Q: What does HISS + one-dimensional multiphonon theory with HSE06 coupling give for interstitial N in wurtzite GaN (space group P63mc) (net spin 1 μB at charge +2 and 2 μB at charge +1) (remark: such values missed their lab check badly, and real capture can be far faster)?
A: The direct multiphonon capture cross-section at 300 K (hole capture at charge +1) is 1.4e-18 cm².

Task: estimate the DD-r2SCAN + one-dimensional multiphonon theory with HSE06 coupling result for the point defect Na$_{\mathrm{Hf}}$ in monoclinic hafnium oxide (space group P2$_{1}$/c, No. 14) (net spin 1 μB at charge 0 and 0 μB at charge -1, in a metastable form at charge -1) (remark: one vibration describes it poorly; the host also self-traps holes; from an extrapolated curve; near or past the s-wave limit, so it only shows fast capture; such values missed their lab check badly, and real capture can be far faster).
Answer: direct multiphonon capture cross-section at 300 K (hole capture at charge -1) 7.3e-13 cm²

Q: What does transition-state theory with Eckart tunneling on PBE0-D3(BJ)//ωB97X-D3(BJ) give for the gas-phase silylation reaction WF$_{6}$ + SiHCl$_{3}$ → W(SiCl$_{3}$)F$_{5}$ + HF (remark: not checked against measurements)?
A: The log10 of the rate constant in cm³ molecule⁻¹ s⁻¹ (100 °C, high-pressure limit) is -44.7, the log10 of the rate constant in cm³ molecule⁻¹ s⁻¹ (200 °C, high-pressure limit) is -38.3, the log10 of the rate constant in cm³ molecule⁻¹ s⁻¹ (300 °C, high-pressure limit) is -34.1 and the log10 of the rate constant in cm³ molecule⁻¹ s⁻¹ (400 °C, high-pressure limit) is -31.1.

Task: estimate the ωB97M-V//ωB97X-D3(BJ) result for the gas-phase dissociative ionization e⁻ + GeMe3(SMe) → GeMe3⁺ + SMe + 2 e⁻ (remark: not checked against measurements).
Answer: thermochemical threshold energy at 0 K 9.60 eV

Q: What does PBEsol give for a rutile TiO$_{2}$ supercell (8 formula units) containing 1 oxygen vacancy and 2 Y substituting for Ti (lowest arrangement found, (110) film clamped to the lattice of SnO2, space group Imm2, the ideal rutile cell's axes a ≤ b, single domain at 0 K and fixed strain) (remark: the same calculation in r2SCAN+rVV10 missed its lab check; for one orientation of the dopants; undoped rutile TiO2 comes out much too soft)?
A: The mean static permittivity is 52.5, the static permittivity normal to the film is 14.3, the static permittivity along a is 39.8, the static permittivity along b is 39.8 and the static permittivity along c is 78.0.

Task: estimate the r2SCAN-D4/SMD//B3LYP-D4 result for the breaking of the Si-O bond in a cluster model of SiO$_{2}$, Si(OH)F$_{2}$-OSiH$_{3}$, on reaction with HF$_{2}$⁻ in the aqueous phase (1 further explicit water, etchant at 1 mol/L, associative path) (remark: this method missed its lab check; with so few waters the separated reactants lie too high, so the etchant seems too reactive).
Answer: Gibbs energy of the reactant complex relative to the separated reactants (25 °C) 4.8 kJ/mol, Gibbs energy of the first transition state relative to the separated reactants (Si-F forms and H transfer, 25 °C) 12.0 kJ/mol, Gibbs energy of the intermediate relative to the separated reactants (adduct, 25 °C) -11.7 kJ/mol, Gibbs energy of the second transition state relative to the separated reactants (Si-O breaks and H transfer, 25 °C) 23.1 kJ/mol and Gibbs energy of the product complex relative to the separated reactants (25 °C) -27.1 kJ/mol

Q: What does HSE06 give for bromine diffusing interstitially in monoclinic ordered Hf$_{0.5}$Zr$_{0.5}$O$_{2}$ (space group Pc, No. 7) (an ordered alloy, path: the lowest for long-range travel along one line, charge +1) (remark: a rival form or path lies close; not checked against measurements)?
A: The migration volume (positive if pressure raises the barrier) is -1.2 Å³, the slope of the migration barrier with tensile biaxial strain in the (001) plane is 115 meV/% and the slope of the migration barrier with tensile strain under uniaxial stress along [100] is 33 meV/%.

Q: What does RPBE//rev-vdW-DF2 give for the reaction cyclo[CH(SiCl2)CHCHCHCH]* → cyclo[CH(SiCl)CHCHCHCH]* + Cl* on Si-terminated CoSi2(111)?
A: The activation barrier from the adsorbed reactant is 0.26 eV.

Q: What does DD-RSH-CAM give for the point defect Y$_{\mathrm{Hf}}$ in hafnon (hafnium silicate) (remark: a lower state may be missing; a charge may not be stable; this method missed its lab check on levels)?
A: The zero phonon line (electron capture at charge 0) is 7.37 eV, the relaxation energy (electron capture at charge 0) is 1.47 eV, the mean phonon energy (electron capture at charge 0) is 77 meV, the lower bound on the Huang Rhys factor (electron capture at charge 0) is 19.1, the classical barrier to nonradiative capture (electron capture at charge 0) is 5.92 eV and the emission peak if radiative (electron capture at charge 0) is 5.90 eV.

Q: What does HSE06-D3(BJ)//r2SCAN+rVV10 give for the etch step (*O)SiCl3 + HCl(g) + H2O(g) → *OH + H2O(g) + SiCl4(g) (HCl breaking the last Si-O back bond, with H2O as the proton's relay; once the site has reacted with 1 HCl) on α-quartz SiO2(0001) with 9.7 geminal silanols per nm² (1.44 nm² cell) (remark: r2SCAN+rVV10 missed its lab check on barriers; a lower adsorbed state, with the proton already passed, may exist)?
A: The activation barrier (from the adsorbed state) is 1.33 eV.

Q: What does RPBE give for vacancy-mediated tantalum diffusion on the cobalt sublattice in α-cobalt (path: the lowest for long-range travel) (remark: a rival form or path lies close; this method missed its lab check)?
A: The migration volume (positive if pressure raises the barrier) is 2.7 Å³, the slope of the migration barrier with tensile biaxial strain in the (001) plane is -31 meV/%, the slope of the migration barrier with tensile strain under uniaxial stress along [100] (minimum over orientations) is -46 meV/% and the slope of the migration barrier with tensile strain under uniaxial stress along [100] (maximum over orientations) is 49 meV/%.

Q: What does LDA give for rutile TiO2 with 2 Al for Ti and 1 O vacancy in 8 formula units (lowest arrangement found, (001) film at -2% biaxial strain, space group Cm, the ideal rutile cell's axes a ≤ b) (remark: not checked against measurements; undoped rutile TiO2 comes out much too soft; includes local shifts around the defects)?
A: The mean polar displacement of Ti along a is 0.027 Å, the mean polar displacement of Ti along b is 0.027 Å, the mean polar displacement of Ti along c is 0.044 Å and the ionic polarization from formal charges is 10.4 μC/cm².